First-principles data

With all-electron r2SCAN ΔSCF on r2SCAN+rVV10 geometries, we obtain for an As atom (bonded to 3 Cl) of gaseous arsenic trichloride (AsCl3) (isolated molecule) (remark: its lab check passed, but lacked some of these elements) an As 3d5/2 binding energy shift relative to As bonded to 3 H in gas-phase AsH3 of 2.42 eV.